Si DB (SiO2≡Si•) near the SiO2/strained Si0.75Ge0.25(110) interface (Si0.75Ge0.25 lattice-matched to Si), 1.4 Å into the amorphous SiO2 from interface 1, total charge -1, reaction: Si-H + H in a bond of the channel → bare Si + H2 | HISS + transition-state theory with a kT/h prefactor (remark: one path at one site in one model; the bonds that change differ from those named; the same calculation in HSE06 missed its lab check) | decadic logarithm of the forward rate constant in 1/s, corrected for zero-point energy, at 125 °C: -15.8 | decadic logarithm of the forward rate constant in 1/s, corrected for zero-point energy, at 400 °C: -3.8
regular O atom near the interface of amorphous Al2O3 on ZnO(11-20), 5.3 Å into the amorphous Al2O3 from interface 1, total charge +1, reaction: O-H → H on another O, sought towards the channel's middle | r²SCAN + transition-state theory with a kT/h prefactor (remark: one path at one site in one model; may include a change elsewhere in the stack; not checked against measurements) | decadic logarithm of the forward rate constant in 1/s, corrected for zero-point energy, at 125 °C: 0.6 | decadic logarithm of the forward rate constant in 1/s, corrected for zero-point energy, at 400 °C: 5.9 | log10(k_reverse [s⁻¹]) at 125 °C, incl. ZPE: 1.9 | log10(k_reverse [s⁻¹]) at 400 °C, incl. ZPE: 6.6
Si dangling bond with two Ge back bonds and one Si back bond near the interface between a HfO2/SiO2 stack and Si0.75Ge0.25(001) strained to the Si lattice constant, 0.6 Å into the Si0.75Ge0.25 from interface 4, the lower (001) face of Si0.75Ge0.25 against SiO2, total charge 0, reaction: Si• + H2O → Si-OH + H | LC-ωPBE + transition-state theory with a kT/h prefactor (remark: one path at one site in one model; the released atom ends up bonded, not free; may include a change elsewhere in the stack; not checked against measurements) | decadic logarithm of the forward rate constant in 1/s, corrected for zero-point energy, at 125 °C: -0.6 | decadic logarithm of the forward rate constant in 1/s, corrected for zero-point energy, at 400 °C: 5.1 | log10(k_reverse [s⁻¹]) at 125 °C, incl. ZPE: -4.2 | log10(k_reverse [s⁻¹]) at 400 °C, incl. ZPE: 3.0
Si dangling bond backed by three C near the nitrided SiO2/4H-SiC interface on the polar faces, 0.7 Å into the 4H-SiC from interface 1, the Si face, (0001), of 4H-SiC against nitrided SiO2, total charge 0, reaction: Si• + H2O → Si-OH + H | HSE06 + transition-state theory with a kT/h prefactor (remark: one path at one site in one model; the bonds that change differ from those named; not checked against measurements) | decadic logarithm of the forward rate constant in 1/s, corrected for zero-point energy, at 125 °C: 3.3 | decadic logarithm of the forward rate constant in 1/s, corrected for zero-point energy, at 400 °C: 7.4 | log10(k_reverse [s⁻¹]) at 125 °C, incl. ZPE: 2.1 | log10(k_reverse [s⁻¹]) at 400 °C, incl. ZPE: 6.8
an O vacancy near the interface of amorphous Al2O3 on amorphous In3GaZn2O8, 2.4 Å into the amorphous In3GaZn2O8 from interface 2, total charge 0, reaction: the O vacancy + H2 → 2 H on its cations | r²SCAN + transition-state theory with a kT/h prefactor (remark: one path at one site in one model; not checked against measurements) | decadic logarithm of the forward rate constant in 1/s, corrected for zero-point energy, at 125 °C: -2.7 | decadic logarithm of the forward rate constant in 1/s, corrected for zero-point energy, at 400 °C: 3.9 | log10(k_reverse [s⁻¹]) at 125 °C, incl. ZPE: 2.8 | log10(k_reverse [s⁻¹]) at 400 °C, incl. ZPE: 7.1
an O vacancy near the interface of amorphous HfO2 on amorphous In3GaZn2O8, 2.9 Å into the amorphous In3GaZn2O8 from interface 1, total charge +1, reaction: H in the O vacancy → the vacancy + H on a nearby anion | HISS + transition-state theory with a kT/h prefactor (remark: one path at one site in one model; not checked against measurements) | decadic logarithm of the forward rate constant in 1/s, corrected for zero-point energy, at 125 °C: -4.2 | decadic logarithm of the forward rate constant in 1/s, corrected for zero-point energy, at 400 °C: 3.0
an O vacancy near the interface of amorphous Al2O3 on amorphous InGa3Zn2O8, 0.3 Å into the amorphous InGa3Zn2O8 from interface 1, total charge +1, reaction: H in the O vacancy → the vacancy + H on a nearby anion | HISS + transition-state theory with a kT/h prefactor (remark: one path at one site in one model; not checked against measurements) | decadic logarithm of the forward rate constant in 1/s, corrected for zero-point energy, at 125 °C: -11.2 | decadic logarithm of the forward rate constant in 1/s, corrected for zero-point energy, at 400 °C: -1.1 | log10(k_reverse [s⁻¹]) at 125 °C, incl. ZPE: -11.4 | log10(k_reverse [s⁻¹]) at 400 °C, incl. ZPE: -1.2
O vacancy in the vicinity of the a-InGaZnO4/a-SiO2 interface (model no. 2), 3.4 Å into the amorphous InGaZnO4 from interface 2, total charge 0, reaction: the O vacancy + H2 → 2 H on its cations | r²SCAN + transition-state theory with a kT/h prefactor (remark: one path at one site in one model; not checked against measurements) | decadic logarithm of the forward rate constant in 1/s, corrected for zero-point energy, at 125 °C: 7.4 | decadic logarithm of the forward rate constant in 1/s, corrected for zero-point energy, at 400 °C: 9.9 | log10(k_reverse [s⁻¹]) at 125 °C, incl. ZPE: 3.1 | log10(k_reverse [s⁻¹]) at 400 °C, incl. ZPE: 7.3